Crystal; Space group; System; Method; Remark; Semilocal ionisation potential IP = E_vac − EV [eV]; Depth of the conduction band minimum below the vacuum level in semilocal DFT [eV]; measured
weberite-type TaLa3O7; Cmcm; (201) facet; r²SCAN; from the mean of two faces 0.3 eV apart; 6.30; 2.32; -
Zn2GeSe4; I-42m; (101) facet; r²SCAN+rVV10; -; 6.11; 4.13; -
ZnCd2Hg2Te5; I-4m2; (100) facet; r²SCAN+rVV10; -; 5.15; 4.59; -
zinc-blende Ge0.5Si0.5; F-43m; (110) facet, atoms: as cut, against: water; r²SCAN+rVV10; -; 5.24; 4.52; -
TaRaO2N; P4/mmm; (100) facet, atoms: as cut; r²SCAN+rVV10; -; 3.05; 2.36; -
LiSi2N3; Cmc21; (110) facet, atoms: as cut; r²SCAN+rVV10; -; 5.50; -0.20; -
Zn2CdMgS4; I-4; (102) facet, against: Si; r²SCAN+rVV10; -; 6.46; 3.84; -
HgRb2Se2; Pbam; (110) facet, atoms: as cut; r²SCAN+rVV10; -; 3.69; 1.57; -
β-RhLiO2; -; (100) facet; r²SCAN+rVV10; -; 4.42; 2.57; -
zinc-blende gallium phosphide; F-43m; (110) facet, atoms: as cut; r²SCAN+rVV10; -; 5.24; 3.46; ionisation energy = 5.98 eV (single crystal, (110) face, 1x1 surface), electron affinity = 3.45 eV (single crystal, (110) face, cleaved surface, approximate preliminary value, photoemission)
WPb2O5; C2/m; (20-1) facet, against: InP; r²SCAN+U; -; 6.51; 3.14; -
ZnCu2SiTe4; I-42m; (001) facet; r²SCAN+D3; -; 4.43; 3.90; -
Hg3TeI4; I-4m2; (001) facet; r²SCAN+rVV10; -; 6.04; 5.15; -
CdMg2Te3; Cc; (010) facet; r²SCAN+D3; -; 6.00; 3.53; -
CdHgMg2Se4; I-42m; (110) facet; r²SCAN+rVV10; from the mean of two faces 0.4 eV apart; 6.16; 4.66; -
NbCo3Li2O8; R-3m; (01-12) facet; r²SCAN+rVV10; "from the mean of two faces 2.0 eV apart; about 0.7 eV less on a face of like energy"; 4.89; 3.35; -
Ba2SbH; P4/nmm; (001) facet, against: InP; r²SCAN+rVV10; -; 2.62; 1.68; -
MgTe; F-43m; (110) surface, against: CdTe; r²SCAN+rVV10; -; 6.14; 3.10; -
ZnIn2SnP4; I-42m; (102) surface; r²SCAN+rVV10; -; 5.34; 4.24; -
HgMg2Te3; Cmc21; (100) facet; r²SCAN+rVV10; -; 5.80; 3.95; -
Al4CO4; Cmc21; (100) surface; r²SCAN+rVV10; -; 6.74; 2.48; -
SnPb3Te4; P4/mmm; (001) facet; r²SCAN+rVV10; -; 4.31; 3.80; -
orthorhombic Mn2Ca3O7; Cmc21; (011) facet; r²SCAN+U+rVV10; from the mean of two unlike faces; 5.43; 3.82; -
Tl2SiS3; P-1; (010) facet; r²SCAN+rVV10; -; 5.09; 2.90; -
BeZnSi2N4; Pc; (010) facet, against: InP; r²SCAN+rVV10; -; 6.65; 1.72; -
Na3SnF7; Imma; (121) surface; r²SCAN+rVV10; about 0.3 eV more on a face of like energy; 8.53; 2.96; -
GaLiRb2F6; Fm-3m; (111) facet; r²SCAN; -; 7.41; -0.01; -
SrCaSi; Pnma; (010) surface; r²SCAN+rVV10; -; 3.17; 2.52; -
B1 scandium nitride; -; (100) facet, atoms: as cut; r²SCAN; -; 3.69; 3.38; -
olivine magnesium orthogermanate; -; (100) facet; r²SCAN; -; 5.95; 1.60; -
Ga2CuAsSe2; I-4m2; (100) facet; r²SCAN+rVV10; -; 4.78; 4.47; -
CdZn4O5; Cmc21; (310) surface; r²SCAN+rVV10; -; 6.00; 5.15; -